r2SCAN+D4 run on Bi2AsS2 in C2/m finished: rigidity modulus = 22 GPa, elastic modulus (E) = 54 GPa
r2SCAN run on Fe6TaP4(11-21) slab in P-6m2 finished: specific surface energy = 1.60 J/m^2
r2SCAN run on Mn2ThGeSi in I4mm finished: maximum local magnetic moment = 3.46 μ_B, saturation magnetic polarisation J_s = 0.00 T, magnitude of the spin polarization at the Fermi level = 0.00 %, E(lowest non-FM order) − E(FM) = -110 meV per magnetic atom
r2SCAN run on HfY2H7(0001) slab in P-3m1 finished: work function = 2.89 eV
r2SCAN run on Co2Rh in Pnma, (210) surface finished: specific surface energy = 2.27 J/m^2
r2SCAN+rVV10 run on ordered CdTe0.5Se0.5(100) slab in P-4m2 finished: specific surface energy = 0.41 J/m^2
r2SCAN run on Pd2CoZr in Fm-3m finished: E_f = -0.34 eV per atom
r2SCAN+rVV10 run on Au2Cu2O3 in I41/amd finished: ρ_calc = 10.29 g/cm3, E_coh per atom = 3.95 eV per atom